F⁻-promoted hydrolytic cleavage of the Si–N bond of Si(OH)₃-NH₂ (a cluster representing silicon nitride) in water (explicit solvation by 3 further H2O, 1 mol dm⁻³ etchant, by an associative mechanism) was studied in LC-ωPBE-D3(BJ)/SMD//B3LYP-D4 (remark: this method missed its lab check), where its complexation free energy at 25 °C (reactant complex minus separated reactants) equals 14.2 kJ mol⁻¹, its G_rel of the 1st TS (forming Si–O bond, 25 °C, zero at separated reactants) equals 53.4 kJ mol⁻¹, its Gibbs free energy of the intermediate (adduct) relative to the separated reactants at 25 °C equals 48.1 kJ mol⁻¹, its free-energy change from the separated reactants to the second transition state (Si–N bond scission accompanied by hydrogen transfer) at 25 °C equals 62.9 kJ mol⁻¹ and its ΔG_PC relative to isolated reactants (T = 25 °C) equals -31.3 kJ mol⁻¹. Within ωB97M-V//r²SCAN+rVV10, bis(ethylcyclopentadienyl)ruthenium adsorbed on a full inhibitor layer of hexamethyldisilazane (bound by SiMe3(NHSiMe3) + H* → SiC3H9* + SiC3H11N; 0.7 per nm²) on methylated amorphous SiO2 (a model of SiOCH), with 2.8 Si-CH3 and 1.4 OH per nm² (1.45 nm² cell) (remark: not checked against measurements; one patch of a glass that a learned potential made; the slab may have a lower form) is found to have an E_ads of the molecule (negative = bound) of -0.83 eV. Within r²SCAN-D4//ωB97X-D3(BJ), the gas-phase dissociation Si(NHSiMe3) → Si + NHSiMe3 (remark: not checked against measurements) is found to have a bond dissociation energy at 0 K of 4.48 eV. Within ωB97M-V//ωB97X-D3(BJ), the process e⁻ + Cu(OH)₂ → Cu(OH)⁻ + OH (DEA, gas phase) (remark: not checked against measurements; the double hybrid and the other functionals disagree) is found to have a minimum energy thermochemically required for the reaction at 0 K of 2.05 eV. A Ga atom (bonded to 4 O at 1.82 to 1.86 Å) in amorphous 10:1:1 indium-gallium-zinc oxide (sample 2, generated by quenching, no defect introduced) was studied in HSE06 on r²SCAN geometries (remark: such values missed their lab check; a learned potential made the glass), where its C_Q(⁷¹Ga) equals 11.4 MHz. Within PBE0-D3(BJ)//ωB97X-D3(BJ), the gas-phase dissociative electron attachment e⁻ + Mg(NMe2)(OH) → Mg(NMe2)⁻ + OH (remark: not checked against measurements) is found to have a minimum energy thermochemically required for the reaction at 0 K of 3.27 eV. Within DFT (r2SCAN), Si on Hf's site in a stack of amorphous HfO₂ between W(110) electrodes with 6.2 more O per nm² (distance to the outermost electrode plane 3.2 Å, interface 1, in am-HfO₂, coordination 7 O, sheet density 8.8×10¹³ cm⁻²) (remark: one site in one model; includes a wider rearrangement of the stack; not checked against measurements) is found to have an energy of formation with respect to silicon and hexagonal close-packed hafnium, evaluated at the electrode Fermi level of 3.28 eV. Within HISS, F incorporated on the N sublattice neighboring a vacancy on the Ga sublattice (F(N)–V(Ga)) in wurtzite GaN (M_tot = 1 μ_B at q = +2, M_tot = 2 μ_B at q = +1) (remark: the spin is unsure; may be a broken-symmetry spin state; other motions may carry the capture; such barriers missed their lab check, and real ones can be far lower) is found to have a Marcus barrier height for electron trapping at the defect with charge +2 of 1.86 eV. The reaction O-H* + SiH3Cl → O-SiH3* + HCl on amorphous Si2N2O with 1.7 NH2, 3.4 OH and 3.4 NH per nm² (1.18 nm² cell) was studied in r²SCAN+rVV10 (remark: this method missed its lab check on barriers; its edge-sharing tetrahedra may be unusually reactive; one patch of a glass that a learned potential made; the slab has a lower form), where its activation energy E_a referenced to the adsorbed state equals 0.65 eV and its TS energy relative to separated reactants equals 0.20 eV. Within HSE06 ΔSCF on r²SCAN+rVV10 geometries, a C atom (in C12H30HfN3; bonded to 2 H, N and C; one of 6 alike) of the adsorbed product of the step Si-H* + Hf(NEt2)4 → Si-Hf(NEt2)3* + HNEt2 on dimerized Si(100) (2×1) with a monolayer of H, one on each dimer atom (adsorbed at a surface density of 0.85 × 10¹⁴ per cm²) (remark: its lab check passed, but had no case like this; the product may have lower forms) is found to have a C 1s BE (vs. E_vac of the adsorbate-free surface, one-point calibration to experiment) of 290.78 eV. Within r²SCAN+rVV10//rev-vdW-DF2, the reaction CH2CH(CH)O* + O* → CH2CH(C)O* + OH* on Rh(211) (remark: not checked against measurements; the slab's lower magnetic state isn't used) is found to have an energy change of the surface reaction, each species adsorbed on its own of -0.58 eV. Within ωB97M-V/SMD//B3LYP-D4, the aqueous cleavage of the Si-N bond of SiF3-NH2 (a cluster model of silicon nitride) by HF with H3O⁺ (3 further explicit waters, etchant at 1 mol/L, its parts already together, associative path) (remark: this method missed its lab check; ωB97M-V's Si-N barriers are far below those from measured etch rates) is found to have an effective activation Gibbs energy at 25 °C (maximum rise above the lowest preceding minimum, reactants included) of 73.0 kJ mol⁻¹ and a common logarithm of the transition-state theory (TST) rate per bond per second with 1 molar pre-associated etchant at 25 °C of 0.0. Within ωB97M-V//ωB97X-D3(BJ), the gas-phase electron-impact dissociative ionization SO(OH)₂ + e⁻ → O⁺ + S(OH)₂ + 2e⁻ (parent molecule: sulfurous acid) (remark: not checked against measurements) is found to have a minimum energy thermochemically required for the reaction at 0 K of 18.71 eV. thermal ALD of Ir on Ir(211) from IrCp(CO)2, then HCOOH (doses: 10 Pa for 2 s then 100 Pa for 10 s, with 5 s purges) was studied in a mean-field microkinetic model on RPBE//rev-vdW-DF2 (worse than guessing on published processes) (remark: this model missed its lab check; every site acts as a step edge in the model; the precursor already loosens a ligand as it lands; the model has no sink for the precursor's carbon, so any that stays limits growth; no growth of Ir, with solid C favoured; that may be false, as this functional puts deposition too far uphill), where its net Ir gain per ALD cycle at a substrate temperature of 200 °C equals 0.00 atoms/nm², its net Ir gain per ALD cycle at a substrate temperature of 300 °C equals 0.00 atoms/nm² and its net Ir gain per ALD cycle at a substrate temperature of 400 °C equals 0.00 atoms/nm². an isolated pair of neutral Co and Zr atoms (lowest electronic state found) was studied in scalar-relativistic r²SCAN, where its energy gap between the two lowest electronic configurations found at 1.6 Å equals 0.11 eV and its energy gap between the two lowest electronic configurations found at 1.8 Å equals 0.10 eV. Within G0W0@r²SCAN + r²SCAN relaxation energies, an Ir substitutional (Ir(Ge)) in diamond-cubic Ge (remark: an unsure finite-size correction; spin-orbit coupling matters here, and is left out; less sure for a partly filled d or f shell; not converged with the cell's size; not checked against measurements) is found to have a transition level ε(+1/0) measured from the VBM of 0.18 eV and a transition level ε(0/-1) measured from the VBM of 0.49 eV.